Simulation summary

1. Mg3 N1 Te2 (P4/nmm): r2SCAN+rVV10 density 4.38 g/cm³, energy above competing phases 71 meV/atom, cohesive energy 3.43 eV/atom
2. zinc-blende beryllium monosulfide (F-43m): DFT-r2SCAN net magnetic moment 0.00 μB/atom
3. Au1 Ba2 F3 Mn1 Te2 (Cm): r2SCAN+rVV10 net magnetic moment 0.00 μB/atom
4. Ir2FeGa (Fm-3m), (111) surface: DFT-r2SCAN surface energy 2.32 J/m2
5. (107)-oriented La2 Th3 surface (I4/mmm): r2SCAN+rVV10 surface energy 1.15 J/m2
6. Ru2IrO7 (Pnna): r2SCAN+rVV10 largest atomic moment 0.86 μB, magnetisation 0.00 T, size of the spin polarisation at Fermi level 0.00 %, lead of parallel spins over the best other order -76 meV per magnetic atom
7. Pd2Ir2S5 (Pc): r2SCAN+rVV10 density 8.30 g/cm³, energy above competing phases 62 meV/atom, cohesive energy 4.82 eV/atom, states at Fermi level 0.12 per eV per atom
8. O12 S2 Ti3 (Cccm): r2SCAN+U+rVV10 density 3.33 g/cm³